[HSE] beta-silicon nitride, As at an interstitial site (As_{i}) (remark: a lower state may be missing; this method missed its lab check on levels): zero phonon line (electron capture at charge +1) = 2.92 eV, relaxation energy (electron capture at charge +1) = 1.28 eV, mean phonon energy (electron capture at charge +1) = 65 meV, classical barrier to nonradiative capture (electron capture at charge +1) = 0.53 eV, emission peak if radiative (electron capture at charge +1) = 1.65 eV, emission width at 300 K (electron capture at charge +1) = 0.74 eV
[HSE06 on r2SCAN geometries] a-InGaZnO4 model prepared by cooling at 270 K/ps, In atom (neighbours O at 2.06, 2.11, 2.20, 2.20, 2.44 and 2.45 Å; nearest metal Zn at 2.98 Å; 2.29 Å from the defect) at an O vacancy (charge +1; the missing O was bonded to 1 In, 1 Ga and 2 Zn; nearest metals Ga at 1.8 Å, Zn at 2.1 Å, In at 2.3 Å, Zn at 2.7 Å and Ga at 3.5 Å) (remark: not checked against measurements; a learned potential made the glass; it may ionize in a larger cell; this method's Ga and In couplings were 30 to 70% too small in two measured radicals; the isotropic part lacks core polarization; this form is never the stable one in HSE06): isotropic ¹¹⁵In hyperfine coupling = 140 MHz, principal ¹¹⁵In hyperfine value (smallest in size) = 132 MHz, principal ¹¹⁵In hyperfine value (middle in size) = 133 MHz, principal ¹¹⁵In hyperfine value (largest in size) = 156 MHz
[PBEsol ΔSCF on r2SCAN geometries] rutile SnO2 in P42/mnm, In on Sn's site next to interstitial H, charge 0, atom: O with 1 H at 0.98 Å, 2 Sn at 2.15 to 2.17 Å and 1 In at 2.29 Å, 1.0 Å from the defect (remark: such values missed their lab check): core-level O 1s binding-energy shift (relative to the perfect crystal) = 1.82 eV
[RPBE ΔSCF on r2SCAN+rVV10 geometries] (2×2) phase of fcc-site O on Ir(111) at 1/4 ML coverage, surface Ir atom (bonded to 9 Ir, and to Br of the adsorbate; 1.2 Å below the adsorbate-free surface's top heavy atom) beside intact adsorbed HBr, coverage 0.98 per nm² (remark: at best metastable, as a reacted form is lower): core-level Ir 4f7/2 binding energy (from the Fermi level, calibrated to one measured line) = 60.35 eV, core-level Ir 4f7/2 binding-energy shift (relative to the substrate's own line) = -0.46 eV
[rev-vdW-DF2//r2SCAN+rVV10] hydroxylated α-cristobalite SiO2(101) surface with a single-silanol density of 4.9 OH/nm², etch step (*NH)3SiF + HF(g) → (*NH)2SiF2 + *NH2 (HF breaking the Si-N back bond; NH in place of three of the site's O neighbours), 1.63 nm² cell (remark: r2SCAN+rVV10 missed its lab check on barriers): activation barrier (from the adsorbed state) = 1.02 eV, transition-state energy (relative to the separated reactants) = 0.40 eV, reverse barrier = 0.79 eV
[r2SCAN+rVV10] ferroelectric orthorhombic phase of ZrO2 with 12.5% Ce on cation sites, the dopants in a cluster of adjacent sites, stress-free, Zr28Ce4O64 cell, single domain, axis 1 the long one and 3 along the polarization as counted from fluorite (remark: not checked against measurements): piezoelectric constant e33 = -1.83 C/m², piezoelectric constant e31 = -1.47 C/m², piezoelectric constant e32 = -1.87 C/m², piezoelectric constant e15 = -0.16 C/m², piezoelectric constant e24 = 0.72 C/m²
[optB88-vdW//rev-vdW-DF2] BCl3 adsorbed on Mo(111) (remark: the same calculation in rev-vdW-DF2 missed its lab check): adsorption energy (negative if bound) = -2.62 eV, formation energy (against HCl(g), BH3(g) and H2(g)) = -5.04 eV
[RPBE on rescaled r2SCAN geometries] copper dialuminide in #140, freestanding 1.87 nm thick membrane with (101) surface orientation, made, 30 atomic layers, both faces Al-terminated and cut 0.34 Å above the next Cu layer: density of states at the Fermi level = 0.364 states/(eV atom)